First-principles data

* clean Ta(110), surface Ta atom (bonded to 10 Ta, and to 2 Cl of the adsorbate; 0.1 Å above the adsorbate-free surface's top heavy atom; one of 2 alike) beside reacted TaCl5 (split into Cl3Ta (on Ta) and 2 × Cl (on Ta)), at a coverage of 0.81/nm²: PBEsol ΔSCF on r2SCAN+rVV10 geometries (remark: its lab check passed, but had no case like this; other products may be lower) EB(Ta 4f7/2) (EF = 0, calibrated to one experimental line) 22.17 eV, Ta 4f7/2 binding energy shift relative to the substrate peak 0.61 eV